Calculated properties

compound; symmetry; theory; net magnetization [μB/atom]
CrSbS2; R-3m; r2SCAN; 0.00
Cd3MnTe4; Pmm2; r²SCAN+rVV10; 0.00
K2CoI3Br; P2_1/m, no. 11; r²SCAN+U+rVV10; 0.00
MoCrAl; I4mm, no. 107; r2SCAN; 0.00
CsCr(PO4)2; P-3, no. 147; r²SCAN+U; 0.08
Hf2FeGa; P4/mmm, no. 123; r2SCAN; 0.00
RbPu4O12; C2/m, no. 12; r2SCAN; 0.53
(NO2)RuF6; Cmmm; r²SCAN+rVV10; 0.00
In2PuO6; P4_2/mnm, no. 136; r²SCAN+U; 0.22
CoIrGa2; Fm-3m; r2SCAN; 0.00
Na2LiCeF8; P2/m, no. 10; r2SCAN; 0.00
CrFe14Ge; Cmmm, no. 65; r2SCAN; 2.08
NbCoPt2; Pmmn; r2SCAN; 0.00
C2H8Co2O8P2; P2_1/c, no. 14; r²SCAN+rVV10; 0.00
VP4; C2/c, no. 15; r2SCAN; 0.10
Mg5NiPd4; P4/mmm, no. 123; r2SCAN; 0.02
SrRuF6; P-1, no. 2; r2SCAN; 0.25
TiNbVAl; F-43m, no. 216; r2SCAN; 0.25
CaNi2(P2O7)2; P1, no. 1; r²SCAN+U; 0.00
Sr2GaTiO6; Fm-3m, no. 225; r2SCAN; 0.10
Ti6MnGe2; P-62m, no. 189; r2SCAN; 0.32
Rb4CuZn3F12; I4/mmm, no. 139; r2SCAN; 0.00
Cs3U2NpSe6; C2/m, no. 12; r²SCAN+rVV10; 0.83
Tl2MgMnO6; R3; r2SCAN; 0.00
La4Mg; I4/mmm, no. 139; r2SCAN; 0.13
Ca2Fe2Si2C; C2/m; r2SCAN; 0.00
W2FePt; I4/mmm, no. 139; r2SCAN; 0.00
ScFePd6; P4/mmm; r2SCAN; 0.55
Zr2NbIn; P4/mmm, no. 123; r2SCAN; 0.00
V5MoCr6; Cmmm, no. 65; r2SCAN; 0.28
TiVAl6; P4/mmm; r2SCAN; 0.28
Cr2Pd8Ge; Immm; r2SCAN; 0.00